Computed values

Compound & Space group & Functional & Remark & Lowest zone-centre optic mode frequency (negative when imaginary) [cm^-1] \\
\hline
MoCl3 & R-3c, no. 167 & GGA-PBEsol & not the ground state & 102.1 \\